V_Al–Hf_Al in θ-alumina (C2/m) (charge -1, spin 1/2, on the Al site with 4 O at a mean 1.77 Å and the Al site with 6 O at a mean 1.93 Å, about Cs symmetry, nucleus: Al with 4 O at 1.75 to 1.79 Å, 4.33 Å from the atom with the most spin, mean of 2 alike) was studied in HSE06, where its ²⁷Al quadrupolar coupling constant equals 5.50 MHz, its η equals 0.80 and its integrated spin magnetization in the atom's Voronoi volume equals 0.001 electrons.
Within r2SCAN on HSE06 geometries, C on N's site next to Mg on Al's site in wurtzite AlN (P63mc) (charge -1, spin 1/2, about C3v symmetry, nucleus: Al with 3 N at 1.89 to 1.92 Å and 1 C at 1.91 Å, 1.91 Å from the atom with the most spin, mean of 3 alike) is found to have a ²⁷Al quadrupolar coupling constant of -7.15 MHz and an integrated spin magnetization in the atom's Voronoi volume of 0.006 electrons.